First-principles data

r²SCAN run on FeB-type SiZr finished: crystallographic density D_x = 5.61 g/cm3, energy relative to competing phases = -102 meV per atom, cohesive energy = 6.15 eV per atom, N(E_F) = 0.22 per eV per atom [measured: density = 5.65 g/cm³ (FeB type, x-ray)]
a search for surface states (r2SCAN) run on SrY2O4 (space group Pnma) finished: theoretical band gap narrowing due to unoccupied surface states = 0.47 eV, theoretical extension of filled surface states into the gap from the valence band edge = 0.22 eV, theoretical combined extension of occupied and unoccupied surface states into the gap = 0.69 eV
r2SCAN+rVV10 run on Au2KZn2 (space group I4/mmm), (104) facet finished: surface formation energy = 0.7 J m-2
r2SCAN+rVV10 run on AsLu2Te (space group R-3m), (10-17) facet finished: surface formation energy = 1.0 J m-2
r2SCAN+rVV10 run on I2PbSc2 (space group R-3m) finished: bulk modulus K = 26 GPa
r²SCAN run on NiPd3S4 (space group P42/m) finished: magnetic moment per atom = 0.0 Bohr magnetons per atom
r²SCAN run on Lu15Bi16ZrO48 (space group R3) finished: V/N = 15 Å3/atom
r2SCAN+rVV10 run on Zn3O(SO4)2 (space group P21/m) finished: crystallographic density D_x = 3.96 g/cm3, energy relative to competing phases = 19 meV per atom, cohesive energy = 4.21 eV per atom
r2SCAN+rVV10 run on Cd3ZnS4 (space group P-43m) finished: V/N = 23 Å3/atom
HSE06 with spin-orbit coupling where it matters, over all directions run on Mg2O5W (space group Cmcm) finished: CBM effective mass = 1.45 m0
HSE06+D3 run on C2S2F4 (space group Pbca) finished: V/N = 16 Å3/atom
r2SCAN+rVV10 run on 4H-NbSe2 (space group P-6m2) finished: formation enthalpy = -1.0 eV per atom
r2SCAN+rVV10 run on LaMg3 (space group Fm-3m), (331) surface finished: surface formation energy = 1.1 J m-2
r²SCAN run on Ag16Ge8Mg7O32Zn (space group I-4), (100) facet (remark: perhaps lowered by a distortion) finished: surface formation energy = 1.1 J m-2
r²SCAN run on Hf3Zr6N (space group Cmc21) finished: crystallographic density D_x = 8.61 g/cm3, energy relative to competing phases = 24 meV per atom, cohesive energy = 6.23 eV per atom, N(E_F) = 0.67 per eV per atom
r²SCAN run on Pr4CuS3 (space group R-3m) finished: formation enthalpy = -1.7 eV per atom